Calculated properties

crystal, symmetry, case, theory, remark, result
gaseous Co(allyl)(CO)2, -, name: (allyl)dicarbonylcobalt, CCSD(T)//ωB97X-D3(BJ), not checked against measurements; a large triples correction, vertical ionization energy 7.38 eV
"a single Ga adatom on bare TiN(111), ending in Ti", -, -, RPBE, the same calculation in r2SCAN+rVV10 missed its lab check on metal adatoms; the program warned about an electronic state; the slab's magnetism may be an artefact, adsorption energy from the free atom (negative if bound) -2.871 eV
Ta2AlC, "P6_3/mmc, #194", "Cl interstitial migration, [001] direction, where diffusivity is lowest", RPBE + harmonic transition-state theory on rescaled r2SCAN geometries and vibrations, not checked against measurements, log10 of the diffusivity in m²/s (100 °C) -85.1; log10 of the diffusivity in m²/s (400 °C) -49.7; log10 of the diffusivity in m²/s (800 °C) -33.3; activation energy of diffusion (Arrhenius slope at 400 °C) 5.88 eV; log10 of the diffusion prefactor D0 in m²/s (400 °C) -5.7
monoclinic hafnium dioxide, "P2_1/c, #14", "C dopant on an O site paired with a Si dopant on a Hf site, O site surrounded by 4 Hf atoms averaging 2.20 Å away, m_tot(q = +1) = 1 μB, m_tot(q = 0) = 0 μB", r2SCAN, "it has rearranged away from the named sites; one charge is never the lowest (negative U); the host also self-traps holes; such barriers missed their lab check, and real ones can be far lower", classical capture barrier from the configuration-coordinate curves (hole capture at charge 0) 0.59 eV; Marcus capture barrier (hole capture at charge 0) 0.62 eV
SiMe3F adsorbed on bare monoclinic ZrO2(-111), -, "coverage 0.75 per nm², reacted: split into SiC3H9 (on O) and F (on Zr), 1 Si-F bond opened", HSE06-D3//r2SCAN+rVV10, not checked against measurements; other products may be lower, reactive adsorption energy from the gas (negative if exothermic) -2.17 eV
the aqueous half-reaction [Fe(C3H4N2)(H2O)5]³⁺ + e⁻ ⇌ [Fe(C3H4N2)(H2O)5]²⁺, -, "ligand, in any protonation state: pyrazole", LC-ωPBE-D3(BJ)/SMD//B3LYP-D4 with no outer waters and a literature proton hydration energy, the same calculation in ωB97M-V/SMD missed its lab check; the method's mean absolute error on like measurements is 0.44 V, standard reduction potential vs SHE 1.84 V
SnF4 bulk, I4/mmm, etch reaction SnF4(s) + 2 CH3SH(g) → SnF2(SCH3)2(g) + 2 HF(g), HSE06-D3(BJ)//r2SCAN+rVV10, only r2SCAN+rVV10 has a lab check's verdict, overall reaction energy per atom removed 1.00 eV
alpha-Al2O3, R-3c, "Hf on Al's site next to Mg on Al's site, in its lowest form at each charge", HSEsol, its two charges lie on unlike sites or axes; not checked against measurements, transition level above valence band (0/-1) 7.28 eV; pressure coefficient of the transition level's height above the valence band (0/-1) 12 meV/GPa; pressure coefficient of the transition level's depth below the conduction band (0/-1) 38 meV/GPa
"La-doped ferroelectric orthorhombic HfO2 (Pca2_1, 12.5% of cation sites) with charge-compensating vacancies on 3.12% of the O sites and the dopants successively filling adjacent cation planes perpendicular to the a axis", -, "unstressed Hf28La4O62 supercell, single-domain, long axis labelled 1, positive 3 along the polarization relative to the fluorite parent phase", LDA, not checked against measurements, elastic constant C11 360 GPa; elastic constant C22 381 GPa; elastic constant C33 372 GPa; elastic constant C23 138 GPa; elastic constant C13 125 GPa; elastic constant C12 153 GPa
amorphous phase of In-Ga-Zn-O with 3:1:2 cation stoichiometry, -, "O atom (bonded to 1 In and 3 Zn; 3.94 Å from the defect) at an O vacancy holding two H (charge +2; as one H on metal and a hydroxyl; the missing O was bonded to 4 In; nearest metals In at 2.1 Å, In at 2.3 Å, In at 2.3 Å, In at 2.6 Å and Ga at 3.5 Å)", HSE06 on r2SCAN geometries, such values missed their lab check; a learned potential made the glass, quadrupole coupling C_Q of ¹⁷O 1.03 MHz
aluminium nitride, -, "B dopant on an Al site paired with a Si dopant on an Al site, q = -1", r2SCAN, such values missed their lab check, initial-state N 1s binding-energy shift from the perfect crystal (one atom 1.5 Å from the defect's centre) -1.18 eV; initial-state N 1s binding-energy shift from the perfect crystal (one atom 2.0 Å from the defect's centre) -0.54 eV; initial-state N 1s binding-energy shift from the perfect crystal (one atom 2.1 Å from the defect's centre) -0.31 eV; initial-state N 1s binding-energy shift from the perfect crystal (mean over 2 atoms 2.5 Å from the defect's centre) 0.27 eV; initial-state N 1s binding-energy shift from the perfect crystal (one atom 2.9 Å from the defect's centre) -0.57 eV; initial-state N 1s binding-energy shift from the perfect crystal (one atom 3.4 Å from the defect's centre) -0.62 eV
O vacancy with added NH near the interface of Al2O3 on GaN(0001), -, "0.8 Å into amorphous Al2O3 from interface 1 (Ga face, (0001), of GaN)", r2SCAN, one site in one model; a lower structure may be missing; not checked against measurements, binding energy (positive if bound) relative to a free NH radical (Fermi level at the VBM of GaN) 3.34 eV; binding energy (positive if bound) relative to a free NH radical (Fermi level at mid-gap of GaN) 5.71 eV
niobium mononitride, "P-6m2, #187", Fe interstitial defect, RPBE on r2SCAN geometries, not checked against measurements, solution energy (against bulk Fe) 6.23 eV
"AlN (wurtzite), Ca content 16.7% and Si content 16.7% of cation sites", -, "(0001) thin film, +2% epitaxial strain, one Al32Ca8Si8N48 SQS supercell, lowest unconstrained path found for ferroelectric switching of 48 f.u.", LDA, not checked against measurements, switching barrier 61.4 meV per formula unit
α-cristobalite SiO2(101) at a hydroxyl coverage of 4.9 nm⁻² (one OH per silanol Si), -, "reaction O-SiH3* + AcOH → O-SiH2(OAc)* + H2 (co-reactant's ligand exchange; following O-H* + SiH3(NiPr2) → O-SiH3* + HNiPr2; the grafted Si is bonded to one O of the surface), A_cell = 1.63 nm²", r2SCAN+rVV10, -, zero-point correction to the activation barrier (from the adsorbed state) -0.06 eV; zero-point correction to the transition-state energy (relative to the separated reactants) -0.01 eV; zero-point correction to the adsorption energy before reaction 0.04 eV; zero-point correction to the reaction energy (from the separated reactants to the separated products) -0.19 eV
initially clean Al(111) with 10.9 H atoms added per nm², -, "recoil ejection of AlH from the surface, kick along the outward normal to the group AlH as a whole, which has 3 Al-Al and 3 Al-H bonds to the surface and whose Al lies 1.58 Å below the highest atom, 0.83 nm² cell at 0 K, one trajectory after a recoil of 4.123 eV, the departing fragment being the kicked atoms with any ligands that hung on them, less any that have broken away", r2SCAN molecular dynamics, the fragment may still share charge with the slab where its flight was stopped, kinetic energy of the departing fragment along the normal (at 9.92 fs) 3.44 eV; kinetic energy of the departing fragment along the normal (at 21.53 fs) 2.32 eV; kinetic energy of the departing fragment along the normal (at 36.63 fs) 1.28 eV; kinetic energy of the departing fragment along the normal (at 52.77 fs) 1.31 eV; kinetic energy of the departing fragment along the normal (at 69.83 fs) 0.80 eV; kinetic energy of the departing fragment along the normal (at 94.53 fs) 0.50 eV